Simulation summary

Q: What does r²SCAN-L give for B2 MnNi (+1.6% uniaxial strain along [110])?
A: The net magnetization is 2.25 μB/atom.

Task: estimate the DFT (PBEsol) result for Zn2AuMg in I-4m2, #119 (remark: without LO-TO splitting).
Answer: maximum zone-center phonon frequency (no LO-TO splitting) 265 1/cm

Task: estimate the evGW@r²SCAN result for GaAgCdSe2S in P1, #1.
Answer: calculated lowest direct band-gap energy E_dir 1.224 eV

Q: What does HSE06 hybrid DFT give for Hf5Ta2 in I4/mmm, #139?
A: The lowest optical-branch frequency at the BZ center (negative for an imaginary mode) is 53.65 1/cm.

Q: What does rigid-ion Morse (force field) give for cubic TiSrO3 (+1.12% shear strain between [110] and [001])?
A: The E_strained − E_unstrained is 0.595 meV/atom and the σ_shear is 1.410 GPa.

Task: estimate the MACE-MPA-0 (machine-learned potential) result for Ga4CdZnO8 in C2/m, #12.
Answer: cell volume per atom 11.3 Å³/atom

Task: estimate the r²SCAN+rVV10 result for MoWS2Se2 in Cm.
Answer: cell volume per atom 19.4 Å³/atom

Task: estimate the DFT (PBEsol) result for ZnCdSe2 in Pmc21 (remark: without LO-TO splitting).
Answer: maximum zone-center phonon frequency (no LO-TO splitting) 217 1/cm

Q: What does DFT (PBEsol) give for Ta2O5 in C2/m, #12 (at 9 GPa)?
A: The lowest optical-branch frequency at the BZ center (negative for an imaginary mode) is -138.4 1/cm, the mean clamped-ion dielectric constant is 5.415 and the zero-frequency electronic refractive index (directional average) is 2.327.
Measurements on Ta2O5 (phase not stated) at ambient pressure find an electronic permittivity of 4.84 (refractive index squared) and a refractive index of 2.28 (at 400 nm).

Q: What does DFT (PBEsol) give for WZnN2 in P6_3/mmc, #194 (-2.25% biaxial strain in the (10-10) plane, other dimensions held)?
A: The E_strained − E_unstrained is 24.24 meV/atom and the avg. in-plane stress (+ = tension) is -17.20 GPa.

Q: What does N12 give for CrNb6 in C2/m, #12?
A: The DOS near EF (about ±0.2 eV) is 1.219 states/eV per atom.

Q: What does HSE06 hybrid DFT give for RhNb in P2_1/m, #11 (remark: doubtful: it includes the strain energy of another functional's geometry)?
A: The formation enthalpy is -0.57 eV/atom.